First-principles data

| crystal | space group | system | method | remark | result |
|---|---|---|---|---|---|
| 4H-SiC | #186 | v_Si-mediated Sn_Si diffusion, doubly negative, unpaired electrons: 2 | r2SCAN meta-GGA | - | Em in the (0 0 1) plane 2.93 eV; highest saddle-point energy for solute jumps 1.82 eV; migration barrier ΔEm in all three dimensions (upper limit) 4.30 eV |
| θ-Al₂O₃ | - | interstitial Fe (Feᵢ) diffusion, singly positive, unpaired electrons: 3 | RPA+ on HSE06's orbitals | this method missed its lab check | energy barrier to migration along [0 1 0] 0.24 eV |